monoclinic zinc tungsten oxide, P atom occupying a Zn lattice site, on 1 of 8 sublattice sites / r2SCAN (remark: doubtful: two programs disagree under PBEsol) / maximum local spin moment: 0.410 μ_B
NbMoCr4 (F-43m, cubic), neutral Cr vacancy, 24 atoms/cell / HSE06 / electronic DOS in a window of about ±0.4 eV centered on the Fermi energy: 0.706 states/eV per atom
AuSnAs (C2), (100) surface, 10.0 Å film / HISS (remark: doubtful: it includes the strain energy of another functional's geometry) / surface energy per unit area: 0.60 J m-2
Cs2In2As2O(010) surface (C2/m, monoclinic), thickness t = 10.8 Å / HSE06 / ionization potential: 4.11 eV
Hf3PtSe8 (C2/m, monoclinic), neutral Hf vacancy (site 1 of 2), 36-atom supercell, referenced to the pure elements / r2SCAN (remark: doubtful: it includes the strain energy of another functional's geometry) / defect formation enthalpy ΔH_f: 6.87 eV
Pt2Pd9Cu (P4/mmm) / PET-MAD-S 1.6 (machine-learned potential) / formation enthalpy: -0.05 eV atom⁻¹
AgIn5, (110) film, about 9 Å thick, with Cd for the outermost In / v2-sregTM (remark: doubtful) / electronic DOS in a window of about ±0.2 eV centered on the Fermi energy: 0.405 states/eV per atom
Ta5Si3 (pentatantalum trisilicide) (Fmmm, orthorhombic), Pt atom occupying a Ta lattice site (site 1 of 3), on 1 of 20 sublattice sites / r2SCAN / lattice constant a: 9.161 angstrom / length of lattice vector b: 9.162 angstrom / cell parameter along the c axis: 11.97 angstrom / average bond length at the dopant site (4 nearest neighbors): 2.483 angstrom / per-atom volume change ΔV/V_0: -0.570 %
SrGeF6 (strontium hexafluorogermanate) (R-3, rhombohedral), neutral Ge vacancy, 32 atoms/cell / HSE06 (remark: doubtful) / calculated largest energy gap near the Fermi level: 3.577 eV
Sr3CaZr4O12 (P-42m, tetragonal) / MACE-MPA-0+D3(BJ) (machine-learned potential) (remark: doubtful: the cell and its end members may not have kept one structure) / ΔH_mix relative to SrZrO3 (I4/mcm) and CaZrO3 (I4/mcm): 1.740 meV/atom
Mg3BN3 (P63/m), (0001) surface, 8.9 Å film / HSE06 / electron affinity χ: 2.45 eV
Ca3Pd2Au(010) surface (Cmmm, orthorhombic), thickness t = 7.4 Å / r2SCAN / electronic DOS in a window of about ±0.2 eV centered on the Fermi energy: 0.405 states/eV per atom
CaRhZn(010) surface (Pnma, orthorhombic), thickness t = 4.4 Å / PBEsol / electronic DOS in a window of about ±0.2 eV centered on the Fermi energy: 0.439 states/eV per atom
Ti4SnC2P (P-6m2, hexagonal) / PET-OMat-S (machine-learned potential) / formation enthalpy: -0.90 eV atom⁻¹
Sr3Ca5Ni2S12 (R32, rhombohedral) / PET-OMat-S (machine-learned potential) / arithmetic mean of the Voigt and Reuss shear moduli: 24.49 GPa / polycrystalline Young's modulus (Hill): 62.51 GPa / frequency of the highest optical mode at Γ in the computed cell: 303.1 cm^-1 / ΔH_mix relative to Ca4NiS6 (R-3c) and Sr4NiS6 (R-3c): -1.024 meV/atom / VRH Poisson's ratio: 0.276 / isotropic aggregate V_P: 4.907 km s⁻¹
Ga3Al3SbP2As3 (Cm, monoclinic) / PBEsol+D3(BJ) / orientationally averaged effective hole mass (harmonic average): 0.206 m0
W2IrRh (P4/mmm, tetragonal) / r2SCAN / lattice constant a: 2.748 angstrom / cell parameter along the c axis: 7.819 angstrom / volumetric mass density: 18.64 g/cm^3 / average nearest-neighbor distance: 2.748 angstrom / shortest nearest-neighbor distance: 2.748 angstrom
MnCoNi2 (P4/mmm), Ti substituting for Mn, 1 in 8 / r2SCAN (remark: doubtful) / substitution energy E_sub: -0.53 eV
CeRuAsO(101) surface (P4/nmm, tetragonal), thickness t = 7.2 Å / r2SCAN (remark: doubtful: the cell isn't fully relaxed) / electron work function: 2.99 eV
4Hc-TaSe2 (P63mc), Ag substituting for Ta (site 1 of 2), 1 in 12 / r2SCAN+D3(BJ) / lattice constant a: 3.467 angstrom / cell parameter along the c axis: 25.56 angstrom / average bond length at the dopant site (6 nearest neighbors): 2.741 angstrom / per-atom volume change ΔV/V_0: 0.826 %
BaPdSb2 (P21/m, monoclinic), neutral B interstitial defect, 32-atom supercell, referenced to the pure elements / optB88-vdW / defect formation enthalpy ΔH_f: 2.75 eV
Sr2MgBi2 (Cmc21), (110) surface, 14.1 Å film / HSE06 / calculated minimum direct band gap: 0.837 eV
PdCuBr6 (C2/m, monoclinic), 2D sheet, 1L nanosheet / HSE06+D3(BJ) / electron affinity χ: 5.76 eV
LaMn2GeSi(100) surface (I4mm, tetragonal), thickness t = 6.0 Å / PBEsol / surface energy per unit area: 1.83 J m-2
PtSeS (P3m1) / RPA@r2SCAN / ΔH_mix relative to PtS2 (P-3m1) and PtSe2 (P-3m1): 10.27 meV/atom
Ti4Co5Ir3 (Pm) / r2SCAN (remark: doubtful: it includes the strain energy of another functional's geometry) / ΔH_mix relative to TiIr2 (Pnma) and TiCo2 (Pnma): 59.79 meV/atom
Hf2ZrCoCu2Al3 (Amm2), (110) surface, 5.6 Å film / r2SCAN+rVV10 / electron work function: 3.94 eV
Ga4SnSb2Te (I-42m, tetragonal), I atom occupying a Te lattice site, on 1 of 4 sublattice sites / PBEsol / calculated gap between the highest occupied and lowest unoccupied levels: 0.000 eV
Bi2O2Se (bismuth oxyselenide) (I4/mmm, tetragonal), Ga atom occupying a Bi lattice site, 25% Ga doping / r2SCANh / calculated largest energy gap near the Fermi level: 1.507 eV / calculated gap between the highest occupied and lowest unoccupied levels: 1.507 eV
CaNbRh (P4/nmm, tetragonal), Ba atom occupying a Ca lattice site, on 1 of 8 sublattice sites / r2SCAN / lattice constant a: 3.240 angstrom / cell parameter along the c axis: 12.53 angstrom / average bond length at the dopant site (9 nearest neighbors): 3.434 angstrom / per-atom volume change ΔV/V_0: 1.989 %
FePt2Ni8 (C2/m), (100) surface, 18.5 Å film / r2SCAN / electron work function: 4.81 eV
Mg7YZn5 (Cm, monoclinic), neutral Zn vacancy (12-fold site), 26 atoms/cell / r2SCAN+rVV10 / electronic DOS in a window of about ±0.4 eV centered on the Fermi energy: 0.382 states/eV per atom